Computed values

Within ωB97M-V//ωB97X-D3(BJ), gaseous WOI2 (name: diiodooxotungsten) (remark: the singlet is spin-contaminated, so the true gap may differ much) is found to have a singlet–triplet electronic energy gap (E_S − E_T) of 0.16 eV.
gaseous Ni(dmamp)⁺ (triplet, cation of: (1-dimethylamino-2-methyl-2-propoxo)nickel) was studied in r2SCAN-D4//ωB97X-D3(BJ) (remark: the singlet is spin-contaminated, so the true gap may differ much), where its singlet–triplet electronic energy gap (E_S − E_T) equals 0.30 eV.
Within PBE0-D3(BJ)//ωB97X-D3(BJ), gaseous RuOBr3⁺ (triplet, cation of: tribromooxoruthenium) (remark: the singlet is spin-contaminated, so the true gap is probably about twice this) is found to have a singlet–triplet electronic energy gap (E_S − E_T) of 0.19 eV.
Within B2GP-PLYP-D3(BJ)//ωB97X-D3(BJ), gaseous RuF5⁺ (triplet, cation of: ruthenium pentafluoride) (remark: the singlet is spin-contaminated, so the true gap is probably about twice this) is found to have a singlet–triplet electronic energy gap (E_S − E_T) of 0.26 eV.
Within PBE0-D3(BJ)//ωB97X-D3(BJ), gaseous WOBr⁺ (triplet, cation of: bromooxotungsten) (remark: the singlet is spin-contaminated, so the true gap is probably about twice this) is found to have a singlet–triplet electronic energy gap (E_S − E_T) of 0.34 eV.
gaseous Rh(NH2)2⁻ (triplet, anion of: diamidorhodium) was studied in r2SCAN-D4//ωB97X-D3(BJ) (remark: the singlet is spin-contaminated, so the true gap may differ much; a ground state's spin is unsure), where its singlet–triplet electronic energy gap (E_S − E_T) equals -0.02 eV.
gaseous Ga(NH3)⁻ (triplet, in loosely held pieces, anion of: amminegallium) was studied in PBE0-D3(BJ)//ωB97X-D3(BJ) (remark: the singlet is spin-contaminated, so the true gap is probably about twice this), where its singlet–triplet electronic energy gap (E_S − E_T) equals 0.17 eV.
Within B2GP-PLYP-D3(BJ)//ωB97X-D3(BJ), gaseous Se(SiH3)⁺ (triplet, cation of: (silyl)selenium) (remark: the singlet is spin-contaminated, so the true gap is probably about twice this) is found to have a singlet–triplet electronic energy gap (E_S − E_T) of 0.43 eV.
gaseous Nb(O)Me (name: methyloxoniobium) was studied in ωB97M-V//ωB97X-D3(BJ) (remark: the singlet is spin-contaminated, so the true gap is probably about twice this), where its singlet–triplet electronic energy gap (E_S − E_T) equals 0.26 eV.
gaseous Ti(OEt)2 (name: diethoxotitanium) was studied in B2GP-PLYP-D3(BJ)//ωB97X-D3(BJ) (remark: the singlet is spin-contaminated, so the true gap is probably about twice this), where its singlet–triplet electronic energy gap (E_S − E_T) equals 0.38 eV.
Within r2SCAN-D4//ωB97X-D3(BJ), gaseous ZrI⁺ (triplet, cation of: zirconium monoiodide) (remark: the singlet is spin-contaminated, so the true gap is probably about twice this) is found to have a singlet–triplet electronic energy gap (E_S − E_T) of 0.22 eV.
Within PBE0-D3(BJ)//ωB97X-D3(BJ), gaseous MoH2Cl2 (name: dichlorodihydridomolybdenum) (remark: the singlet is spin-contaminated, so the true gap is probably about twice this) is found to have a singlet–triplet electronic energy gap (E_S − E_T) of 0.35 eV.
gaseous PdO(OH)⁺ (triplet, cation of: hydroxooxopalladium) was studied in ωB97M-V//ωB97X-D3(BJ) (remark: the singlet is spin-contaminated, so the true gap may differ much; spin-contaminated), where its singlet–triplet electronic energy gap (E_S − E_T) equals 0.24 eV.
Within PBE0-D3(BJ)//ωB97X-D3(BJ), gaseous WMe3⁻ (triplet, anion of: trimethyltungsten) (remark: the singlet is spin-contaminated, so the true gap is probably about twice this) is found to have a singlet–triplet electronic energy gap (E_S − E_T) of 0.51 eV.
Within B2GP-PLYP-D3(BJ)//ωB97X-D3(BJ), gaseous PdOF⁻ (triplet, anion of: fluorooxopalladium) (remark: the singlet is spin-contaminated, so the true gap is probably about twice this) is found to have a singlet–triplet electronic energy gap (E_S − E_T) of 0.31 eV.
Within PBE0-D3(BJ)//ωB97X-D3(BJ), gaseous SiH3OO⁺ (triplet, cation of: silylperoxyl radical) (remark: the singlet is spin-contaminated, so the true gap is probably about twice this; the ion is at best metastable) is found to have a singlet–triplet electronic energy gap (E_S − E_T) of 0.41 eV.
gaseous Si(NEt2)⁻ (triplet, anion of: (diethylamido)silicon) was studied in B2GP-PLYP-D3(BJ)//ωB97X-D3(BJ) (remark: the singlet is spin-contaminated, so the true gap may differ much; a ground state's spin is unsure; more diffuse functions might bind the anion more), where its singlet–triplet electronic energy gap (E_S − E_T) equals 0.08 eV.
gaseous PdOF⁺ (triplet, cation of: fluorooxopalladium) was studied in B2GP-PLYP-D3(BJ)//ωB97X-D3(BJ) (remark: the singlet is spin-contaminated, so the true gap is probably about twice this), where its singlet–triplet electronic energy gap (E_S − E_T) equals 0.45 eV.
Within r2SCAN-D4//ωB97X-D3(BJ), gaseous Ta(NEt2) (name: (diethylamido)tantalum) (remark: the singlet is spin-contaminated, so the true gap is probably about twice this) is found to have a singlet–triplet electronic energy gap (E_S − E_T) of 0.28 eV.
gaseous MoCl5(AsH3)⁻ (triplet, anion of: (arsine)pentachloromolybdenum) was studied in B2GP-PLYP-D3(BJ)//ωB97X-D3(BJ) (remark: the singlet is spin-contaminated, so the true gap is probably about twice this), where its singlet–triplet electronic energy gap (E_S − E_T) equals 0.36 eV.
gaseous MoCl3(NCMe)⁺ (triplet, cation of: (acetonitrile)trichloromolybdenum) was studied in B2GP-PLYP-D3(BJ)//ωB97X-D3(BJ) (remark: the singlet is spin-contaminated, so the true gap is probably about twice this), where its singlet–triplet electronic energy gap (E_S − E_T) equals 0.33 eV.
Within ωB97M-V//ωB97X-D3(BJ), gaseous Ru(dmae)⁺ (triplet, cation of: (2-dimethylaminoethoxo)ruthenium) (remark: the singlet is spin-contaminated, so the true gap is probably about twice this) is found to have a singlet–triplet electronic energy gap (E_S − E_T) of 0.31 eV.
gaseous VOBr2⁻ (triplet, anion of: dibromooxovanadium) was studied in PBE0-D3(BJ)//ωB97X-D3(BJ) (remark: the singlet is spin-contaminated, so the true gap is probably about twice this), where its singlet–triplet electronic energy gap (E_S − E_T) equals 0.33 eV.
gaseous Se(iPr)⁺ (triplet, cation of: isopropylselenium) was studied in PBE0-D3(BJ)//ωB97X-D3(BJ) (remark: the singlet is spin-contaminated, so the true gap is probably about twice this), where its singlet–triplet electronic energy gap (E_S − E_T) equals 0.38 eV.
Within PBE0-D3(BJ)//ωB97X-D3(BJ), gaseous MoMe5⁻ (triplet, anion of: pentamethylmolybdenum) (remark: the singlet is spin-contaminated, so the true gap is probably about twice this) is found to have a singlet–triplet electronic energy gap (E_S − E_T) of 0.43 eV.
gaseous CrOCl3⁻ (triplet, anion of: trichlorooxochromium) was studied in PBE0-D3(BJ)//ωB97X-D3(BJ) (remark: the singlet is spin-contaminated, so the true gap is probably about twice this), where its singlet–triplet electronic energy gap (E_S − E_T) equals 0.46 eV.
Within B2GP-PLYP-D3(BJ)//ωB97X-D3(BJ), gaseous CH3OO⁺ (triplet, cation of: methylperoxyl radical) (remark: the singlet is spin-contaminated, so the true gap may differ much; the ion is at best metastable) is found to have a singlet–triplet electronic energy gap (E_S − E_T) of 0.25 eV.
Within ωB97M-V//ωB97X-D3(BJ), gaseous RhMe2⁺ (triplet, cation of: dimethylrhodium) (remark: the singlet is spin-contaminated, so the true gap may differ much; a ground state's spin is unsure) is found to have a singlet–triplet electronic energy gap (E_S − E_T) of -0.06 eV.
Within ωB97M-V//ωB97X-D3(BJ), gaseous TaH2Cl2⁻ (triplet, anion of: dichlorodihydridotantalum) (remark: the singlet is spin-contaminated, so the true gap is probably about twice this) is found to have a singlet–triplet electronic energy gap (E_S − E_T) of 0.27 eV.
gaseous Nb(O)Me2⁻ (triplet, anion of: dimethyloxoniobium) was studied in B2GP-PLYP-D3(BJ)//ωB97X-D3(BJ) (remark: a ground state's spin is unsure), where its singlet–triplet electronic energy gap (E_S − E_T) equals -0.05 eV.
Within PBE0-D3(BJ)//ωB97X-D3(BJ), gaseous CuFCl⁺ (triplet, cation of: chlorofluorocopper) (remark: the singlet is spin-contaminated, so the true gap is probably about twice this; a ground state's spin is unsure) is found to have a singlet–triplet electronic energy gap (E_S − E_T) of 0.04 eV.
Within r2SCAN-D4//ωB97X-D3(BJ), gaseous TiCl(NH3)⁻ (triplet, anion of: amminechlorotitanium) (remark: the singlet is spin-contaminated, so the true gap is probably about twice this) is found to have a singlet–triplet electronic energy gap (E_S − E_T) of 0.54 eV.